DFT results

crystal  symmetry  system  functional  result
Ba2PCl  R-3m  +1.5% uniaxial strain along [1-100]  PBE  energy difference ΔE with respect to the unstrained lattice 1.171 meV/atom; uniaxial stress σ (positive in tension) 0.683 GPa
ordered In0.375Ga0.625Se0.75S0.25  P3m1, #156  biaxially strained by +2% in the (0001) plane  PET-OMAD-S+D3(BJ) (machine-learned potential)  energy difference ΔE with respect to the unstrained lattice 5.997 meV/atom; average in-plane stress (σ_xx + σ_yy)/2 (tensile > 0) 1.941 GPa
TiTa2Nb3N6  Cm  +2.25% shear strain between [001] and [010]  PET-MAD-S 1.6 (machine-learned potential)  energy difference ΔE with respect to the unstrained lattice 2.599 meV/atom; τ 3.393 GPa
ordered ZnS0.625Se0.375  P3m1, #156  -2% [1-100] uniaxial strain  PET-OMat-S (machine-learned potential)  energy difference ΔE with respect to the unstrained lattice 2.205 meV/atom; uniaxial stress σ (positive in tension) -1.651 GPa
bronze-phase TiO2  -  biaxially strained by -3% in the (001) plane  SevenNet-l3i5 (machine-learned potential)  energy difference ΔE with respect to the unstrained lattice 22.38 meV/atom; average in-plane stress (σ_xx + σ_yy)/2 (tensile > 0) -9.734 GPa
AsSbSTe2  -  nanosheet, biaxial in-plane strain ε = +0.8%  PBE  energy difference ΔE with respect to the unstrained lattice 0.964 meV/atom; average in-plane stress (tensile positive) 0.690 N/m
cubic BaZrO3  Pm-3m  +2.4% uniaxial strain along [001]  MACE-MPA-0 (machine-learned potential)  energy difference ΔE with respect to the unstrained lattice 6.322 meV/atom; uniaxial stress σ (positive in tension) 5.297 GPa
ordered Sn0.25Ge0.75  P3m1, #156  +3% [1-100]/[11-20] shear strain  r²SCAN+rVV10  energy difference ΔE with respect to the unstrained lattice 2.914 meV/atom; τ 1.221 GPa
In2GaAsSb2  Imm2, #44  +0.75% [010] uniaxial strain  PBE  energy difference ΔE with respect to the unstrained lattice 0.348 meV/atom; uniaxial stress σ (positive in tension) 0.481 GPa
Na2LaNdO4  I-4m2, #119  +2% [110] uniaxial strain  MACE-MPA-0 (machine-learned potential)  energy difference ΔE with respect to the unstrained lattice 2.774 meV/atom; uniaxial stress σ (positive in tension) 2.755 GPa
InVC2  R3m, #160  biaxially strained by +1.5% in the (11-20) plane  PET-OMAD-S (machine-learned potential)  energy difference ΔE with respect to the unstrained lattice 4.514 meV/atom; average in-plane stress (σ_xx + σ_yy)/2 (tensile > 0) 3.356 GPa
PbZnTe2  -  nanosheet, biaxial in-plane strain ε = -0.5%  PBE  energy difference ΔE with respect to the unstrained lattice 0.441 meV/atom; average in-plane stress (tensile positive) -0.301 N/m
Pt6GeSi2  P-6, #174  +2% [0001] uniaxial strain  PET-OMat-S (machine-learned potential)  energy difference ΔE with respect to the unstrained lattice 2.203 meV/atom; uniaxial stress σ (positive in tension) 2.250 GPa
KF  Fm-3m, #225  biaxially strained by +1.6% in the (001) plane  MACE-MPA-0 (machine-learned potential)  energy difference ΔE with respect to the unstrained lattice 2.107 meV/atom; average in-plane stress (σ_xx + σ_yy)/2 (tensile > 0) 1.016 GPa
ordered Al0.125In0.125Ga0.75Sb0.75As0.25  Imm2, #44  -2.4% axial strain along [010] at fixed cross-section  PET-OMat-S+D3(BJ) (machine-learned potential)  energy difference ΔE with respect to the unstrained lattice 4.988 meV/atom; uniaxial stress σ (positive in tension) -2.401 GPa
ordered In0.5Ga0.5P0.5As0.5  P3m1, #156  biaxially strained by +3% in the (0001) plane  GFN1-xTB (tight binding)  energy difference ΔE with respect to the unstrained lattice 15.91 meV/atom; average in-plane stress (σ_xx + σ_yy)/2 (tensile > 0) 3.312 GPa